Computed values

| crystal | system | functional | remark | result |
|---|---|---|---|---|
| the reaction Rh(C2H4)2(acac)* → Rh(C2H4)(acac)* + C2H4* on Rh(111) precovered with 23.5 B per nm² | 1.57 nm² cell, acac: acetylacetonate | r²SCAN+rVV10//rev-vdW-DF2 | the same calculation in rev-vdW-DF2 missed its lab check on clean surfaces' barriers; the layer has a lower arrangement that the search missed; the surface itself rearranges; the search may have missed a lower arrangement of the layer; the slab's lower magnetic state isn't used | transition-state energy referenced to the vapor-phase reactant -1.85 eV |
| reaction Ru(PhEt)(chd)* → Ru(PhEt)* + chd* on Ru(10-15) precovered with 1.2 PhEt per nm² | 1.69 nm² cell, PhEt: ethylbenzene, chd: 1,3-cyclohexadiene | RPBE//rev-vdW-DF2 | close to its periodic image, so may depend on the cell's size | transition-state energy referenced to the vapor-phase reactant -1.21 eV; transition-state destabilization relative to the clean surface, both energies referenced to the gas (positive = less stable) 0.56 eV |
| (CH3)2NNH2* → N(CH3)2* + NH2* on PF3-precovered Mo(110) (3.6 PF3/nm²) | A = 1.12 nm² | rev-vdW-DF2 | this method missed its lab check on clean surfaces' barriers; any barrier to entering the layer is left out | transition-state energy referenced to the vapor-phase reactant -1.78 eV |
| N2H4(ads) → NH2NH(ads) + H(ads) on Ir(111) at a Cl precoverage of 7.8 nm⁻² | A = 1.03 nm² | r²SCAN+rVV10//rev-vdW-DF2 | the same calculation in rev-vdW-DF2 missed its lab check on clean surfaces' barriers; the barrier may be too high, as the path starts above the reactants' lowest state; the layer rearranges into a higher form than its reference, and a lower one may exist; the search may have missed a lower arrangement of the layer; any barrier to entering the layer is left out | transition-state energy referenced to the vapor-phase reactant -0.65 eV |